DFT results

r²SCAN run on Zn2Li2AsP (space group Cm) finished: minimum distance from Zn to its nearest neighbors = 2.422 Å, longest center-to-vertex distance in the Zn coordination polyhedron = 3.063 Å
HSE run on ordered ZnS0.6Te0.4 (space group C2) finished: minimum distance from Zn to its nearest neighbors = 2.364 Å, longest center-to-vertex distance in the Zn coordination polyhedron = 2.636 Å